First-principles data

r2SCAN+rVV10 run on ferroelectric Pca2_1 Hf₀.₅Zr₀.₅O₂(111) film sandwiched between Ru(0001) electrodes under short-circuit conditions, 6 cation planes thick, ordered alloy, hcp Ru strained to fit the film, abrupt single-domain model, polarization counted from cubic fluorite, with La in place of all the outermost cations and 1/2 O removed for each outermost cation at its top interface, polarized toward the top interface, at the interface that the polarization points toward (remark: not checked against measurements; the film reconstructed here) finished: number of contacts per unit area between film O and electrode Ru atoms = 6.6 per nm², shortest distance from a film oxygen atom to an electrode ruthenium atom = 2.06 Å, average O–Ru contact length (O in the film, Ru in the electrode) = 2.16 Å, number of contacts per unit area between film La and electrode Ru atoms = 39.8 per nm², shortest distance from a film lanthanum atom to an electrode ruthenium atom = 3.03 Å, average La–Ru contact length (La in the film, Ru in the electrode) = 3.69 Å